Computed values

According to DFT (r2SCAN), a (100) film of Zn2In3 (about 11 Å thick, with Mg for the outermost In) (remark: doubtful) has a work function Φ of 3.92 eV.

According to r2SCAN0, Cd4HgS3Te2 (Cm) has a calculated largest gap near EF of 1.184 eV and a calculated gap between the highest occupied and lowest unoccupied levels of 1.184 eV.

According to HSEsol, fluorine replacing oxygen (next to 2 Ru) in Ba2TaRuO6 (Cmmm) (1 in 18) has a D(E) averaged from about 0.4 eV below to about 0.4 eV above EF of 0.006 states/eV per atom, a net spin magnetisation per cell of 2 Bohr magnetons and a maximum spin magnetic moment on a single atom of 0.927 Bohr magnetons.

At the PBEsol+D3(BJ) level, Cs2CdGeS2O2 (C2) shows a calculated energy gap of 1.83 eV.

According to DFT (PBEsol), a (100)-oriented surface of Ba2Sr4Bi3O2 (I4/mmm) (7.6 Å film) has an average nearest-neighbour interatomic distance of 2.769 Å, a slab thickness between the outermost nuclei of 5.436 Å and a shortest interatomic contact of 2.475 Å.

At the DFT (PBEsol) level, La substituting for Gd in GdV2O4 (I41/amd) (1 in 4) (remark: not the ground state) shows a unit-cell parameter a of 6.770 Å, a lattice parameter c of 6.856 Å, an average of the 4 shortest interatomic distances from the doping site of 2.296 Å and a ΔV/V (per-atom volumes) of 2.196 %.

At the r2SCAN+rVV10 level, a neutral hydrogen interstitial defect in TlMnVBr6 (P312) (27-atom cell, from the pure elements) (remark: doubtful: it includes the strain energy of another functional's geometry) shows an E_form of 0.23 eV.

According to hybrid DFT (HSE06), a (100)-oriented surface of Y5PtSe4 (I4/mmm) (4.0 Å film) has a D(E) averaged from about 0.2 eV below to about 0.2 eV above EF of 0.803 states/eV per atom.

At the DFT (r2SCAN) level, a neutral fluorine self-interstitial in FrOsF6 (R-3) (24-atom cell, from the pure elements) (remark: doubtful: it includes the strain energy of another functional's geometry) shows an E_form of 1.00 eV.

At the rSCAN level, ScIn2AlN4 (Pm) shows a conduction-band effective mass of 0.24 m₀.

According to PET-OMAD-S (machine-learned potential), gold replacing palladium in BaPd3Ga2 (P6/mmm) (1 in 18) has a substitution energy of 0.52 eV.

According to DFT (r2SCAN), a (010)-oriented surface of Ca4AuAgN2 (Amm2) (8.8 Å film) has an average nearest-neighbour interatomic distance of 2.430 Å, a slab thickness between the outermost nuclei of 7.442 Å and a shortest interatomic contact of 2.197 Å.

At the BLYP level, a (100)-oriented surface of TaIr (Pmma) (6.9 Å film) shows a calculated energy gap of 0.00 eV.

According to DFT (r2SCAN), a neutral vacancy on the gold sublattice in LaAu2Ge2 (I4/mmm) (25-atom cell, from the pure elements) has an E_form of 0.49 eV.

According to HISS, a (11-20)-oriented film of CaNbB4 (about 8 Å thick) has a work function Φ of 3.65 eV.

At the r2SCAN+SOC level, a (100)-oriented surface of K3F2Br (Immm) (6.4 Å film) shows an ionization potential (IP) of 4.84 eV.

According to TM, a (100)-oriented surface of Ga5P2As2Sb (C2) (13.4 Å film) has an ionization potential (IP) of 4.79 eV.

According to DFT (r2SCAN), a (110)-oriented surface of Cs5HF4 (I4/m) (20.1 Å film) has a surface energy of 0.23 J m-2.

According to HISS, a (010)-oriented film of PtNi2 (about 11 Å thick, with Pd for the outermost Ni) (remark: doubtful: the cells may be in different spin or electronic states, so their differences needn't come from the stated change) has a D(E) averaged from about 0.2 eV below to about 0.2 eV above EF of 0.189 states/eV per atom, a degree of spin polarisation around EF of 11.67 % and a maximum spin magnetic moment on a single atom of 1.412 Bohr magnetons.

According to hybrid DFT (HSE06), Sc2RhGa8 (P4/mmm) has a D(E) averaged from about 0.4 eV below to about 0.4 eV above EF of 0.267 states/eV per atom.

At the DFT (PBEsol) level, a (010)-oriented film of TaW3 (about 9 Å thick ({110} on the underlying cubic axes), with Mo for the outermost Ta) shows an average nearest-neighbour interatomic distance of 2.672 Å, a thickness t measured between outermost atomic centres of 6.626 Å and a substituent–host nearest-neighbor distance in the film of 2.637 Å.

According to r2SCAN+rVV10, the (110) surface of V2Pd3 (Cmcm) (8.9 Å film) (remark: doubtful: it includes the strain energy of another functional's geometry) has a surface energy of 2.56 J m-2.

According to DFT (LDA), MnRu2As (Fm-3m) has a D(E) averaged from about 0.4 eV below to about 0.4 eV above EF of 0.682 states/eV per atom, a degree of spin polarisation around EF of 57.43 %, a maximum spin magnetic moment on a single atom of 3.103 Bohr magnetons, a magneto-crystalline anisotropy energy per atom (positive values indicate an easy axis) of 0.000 meV atom⁻¹, a MCA energy density (+ easy axis, − easy plane) of 0.000 MJ/m³ and a mL (most magnetic element) of 0.045 Bohr magnetons.

At the r2SCAN+D3(BJ) level, a two-dimensional (2D) nanosheet of Y2O2BrI (P4mm) (2 layers) shows an orientationally averaged effective hole mass (harmonic average) of 0.499 m₀.

According to MACE-MPA-0 (machine-learned potential), Y2TeS (R3m) has an incompressibility of 76 GPa.

At the DFT (PBEsol) level, Pb substituting for Ga (site 4 of 4) in Ga2Al2AsSb3 (Pm) (1 in 8) shows a calculated gap between the highest occupied and lowest unoccupied levels of 0.000 eV.

At the DFT (LDA) level, a (100)-oriented surface of MoCoNi2Si5 (I-4m2) (7.5 Å film) (remark: doubtful: it includes the strain energy of another functional's geometry) shows a surface energy of 2.03 J m-2.

At the r2SCAN+rVV10 level, selenium replacing niobium in Ba3SrNb2O9 (P-3m1) (1 in 4) shows a net spin magnetisation per cell of 1 Bohr magnetons and a maximum spin magnetic moment on a single atom of 0.175 Bohr magnetons.

According to r2SCAN+SOC, tin replacing gallium (site 1 of 3) in In3Ga3P5As (Pm) (1 in 6) has a calculated gap between the highest occupied and lowest unoccupied levels of 0.000 eV.

At the DFT (PBEsol) level, a (010)-oriented surface of MgHgS2 (Cm) (3.8 Å film) shows an electron affinity χ of 3.82 eV.

At the DFT (r2SCAN) level, gold replacing rhodium in Zr4RhCu3 (R-3m) (1 in 4) shows a unit-cell parameter a of 4.618 Å, a lattice parameter c of 22.79 Å, an average of the 8 shortest interatomic distances from the doping site of 2.894 Å and a ΔV/V (per-atom volumes) of 0.912 %.

According to DFT (PBEsol), the (010) surface of SnSi3 (Imm2) (13.2 Å film, hydrogen-capped) has an electron affinity χ of 4.03 eV.